rev-vdW-DF2 run on dissociation of adsorbed (CH3)3CNH2 into adsorbed CH3C(CH2)(CH3)NH2 and H on CO-precovered Rh(111) (7.9 CO per nm²), 1.01 nm² of surface per periodic cell finished: carbon-hydrogen distance in the activated complex (bond being broken) = 1.59 Å, ν_imag of the transition state (magnitude, slab frozen) = 911 cm-1, net Bader charge of the adsorbate at the transition state = 0.37 e, change in forward activation energy on including zero-point energy = -0.14 eV
rev-vdW-DF2 run on the reaction CH3C(CH3)CH3* → CH3C(CH2)CH3* + H* on Al/Ru-terminated RuAl(110) finished: carbon-hydrogen distance in the activated complex (bond being broken) = 1.39 Å, ν_imag of the transition state (magnitude, slab frozen) = 556 cm-1, net Bader charge of the adsorbate at the transition state = -0.22 e
rev-vdW-DF2 run on elementary step cyclo[CH2CH2CH2CHCHCH]* → 1,3-CHD* + H* over Ir(100), chd: 1,3-cyclohexadiene finished: carbon-hydrogen distance in the activated complex (bond being broken) = 1.42 Å, ν_imag of the transition state (magnitude, slab frozen) = 676 cm-1, net Bader charge of the adsorbate at the transition state = -0.07 e, change in forward activation energy on including zero-point energy = -0.12 eV
rev-vdW-DF2 run on the reaction cyclo[C(O)CCH2CH2CHCCH2CH2]* + O* → cyclo[C(O)CCHCH2CHCCH2CH2]* + OH* on Pt(111) finished: carbon-hydrogen distance in the activated complex (bond being broken) = 1.39 Å, transition-state H–O distance for the bond being formed = 1.53 Å, ν_imag of the transition state (magnitude, slab frozen) = 1174 cm-1, net Bader charge of the adsorbate at the transition state = -0.78 e, change in forward activation energy on including zero-point energy = -0.16 eV